With r2SCAN+rVV10, we obtain for a gain peak (mostly the O-H stretch of hydrogen-bonded OH bonded to two Al; the higher in wavenumber of 2 such) in the infrared difference spectrum (after less before, reacting groups only, field normal to the surface, 20 cm-1 line width) of the step O-H* + SiCl4 → O-SiCl3* + HCl on hydroxylated (0001) surface of α-Al2O3 at a bridging OH coverage of 15.3 nm⁻² (1.4 nm² cell) (remark: not checked against measurements; the product may have lower forms) a gain in integrated IR intensity per cell, taken as that of one line of matching height of 90 km/mol.

Calculations on a gain peak (mostly the antisymmetric deformation of CH3 bonded to Si; the higher in wavenumber of 2 such) in the infrared difference spectrum (after less before, reacting groups only, field normal to the surface, 20 cm-1 line width) of the step O-H* + SiMe3(NMe2) → O-SiMe3* + HNMe2 on Q³ α-cristobalite SiO2(101) surface (4.9 SiOH nm⁻²) (1.6 nm² cell) with r2SCAN+rVV10 (remark: not checked against measurements; the product may have lower forms) yield a gain in integrated IR intensity per cell, taken as that of one line of matching height of 5.8 km/mol.

With r2SCAN+rVV10, we obtain for a gain peak (mostly the O-H stretch of OH bonded to two Hf) in the infrared difference spectrum (after less before, reacting groups only, field normal to the surface, 20 cm-1 line width) of the step O-MoF5* + H2O → O-MoF4(OH)* + HF (earlier: MoF6 binds at O-H and loses F as HF) on hydroxylated monoclinic HfO2(-111) with terminal and bridging OH densities of 2.3 and 2.3 nm⁻² respectively (1.3 nm² cell) (remark: not checked against measurements; other bonds also changed, which the equation doesn't show; the product may have lower forms) a gain in integrated IR intensity per cell, taken as that of one line of matching height of 3.3 km/mol.

Calculations on a gain peak (mostly the symmetric C-H stretch of CH3 bonded to Si) in the infrared difference spectrum (after less before, reacting groups only, field normal to the surface, 20 cm-1 line width) of the step Si-H* + SiMe3(NMe2) → Si-SiMe3* + HNMe2 on Si(111):H with one H on every atop site (1.2 nm² cell) with r2SCAN+rVV10 (remark: not checked against measurements; the product may have lower forms) yield a gain in integrated IR intensity per cell, taken as that of one line of matching height of 11 km/mol.